Simulation summary

Formula	Symmetry	System	experimental value	Theory	Remark	Heat of formation [eV/atom]
Zn2MnPN4	#38	-	-	PBEsol	-	-0.38
CoIrPt4	#65	-	-	PBEsol	-	-0.01
CuInGe2O6	#146	-	-	HSE06	doubtful: it includes the strain energy of another functional's geometry	-1.49
Co3Ga2Ge	#65	magnetic ordering: ferromagnetic	-	r²SCAN	doubtful: it includes the strain energy of another functional's geometry	-0.13
HfZrPd6	#123	-	-	PBEsol	-	-0.86
InHf3Bi5	#191	-	-	HSE06	doubtful: it includes the strain energy of another functional's geometry	-0.07
Be2Si2NAs3	C2	-	-	PBEsol	-	-0.33
TiSnPtSe6	#146	-	-	rev-vdW-DF2	-	-0.55
Hf2TaW6	C2/m	-	-	MS2	doubtful: it includes the strain energy of another functional's geometry	0.05
CaPdGe	#14	-	-	MACE-MPA-0 (machine-learned potential)	-	-0.79
V6MoFe	#200	-	-	LAK	doubtful: it includes the strain energy of another functional's geometry	0.12
Rh2Cu3Pt3	C222	-	-	r²SCAN	-	-0.05
calcium metaborate	#66	-	CaB2O4 (Pbcn): formation enthalpy = -2030.9 kJ/mol (single crystal, 298 K)	MACE-MPA-0 (machine-learned potential)	-	-2.77
ErFeGa5	#123	-	-	r²SCAN	doubtful: it includes the strain energy of another functional's geometry	-0.40
BaCaSb	#129	-	-	PBEsol	-	-0.87
V3Nb3Ge2Si	#189	-	-	r²SCAN	-	-0.57
Sc5SeS4	#71	-	-	LDA	doubtful: it includes the strain energy of another functional's geometry	-2.03
MgCu4In	F-43m	-	-	PET-OMat-S (machine-learned potential)	-	-0.12
Cu2InGaS4	#121	-	-	r²SCAN	-	-0.68
Ca2CdPt4Ge3	#115	-	-	HSE06	-	-0.80
SrCaPb2Te4	#74	ordered, space group Imma, 62% unlike pairs	-	HSE06	-	-1.16
RbNaO6	C2/m	-	-	MACE-MPA-0 (machine-learned potential)	doubtful: it relaxed to a cell whose proportions differ from the given one's by over 8%	-0.81
TaSn2S2Se4	#8	-	-	vdW-DF3-opt1	-	-0.56
InCrGaF6	C2	-	-	AM05	doubtful: it includes the strain energy of another functional's geometry	-2.24